First-principles data

TiAl(110)/ZrSiO<sub>4</sub>(100); r²SCAN+rVV10 with HSE06 band edges (remark: this method failed a lab check: a barrier's change between two metals on one substrate); Schottky barrier Φ<sub>n</sub> 1.54 eV; Schottky barrier Φ<sub>p</sub> 4.95 eV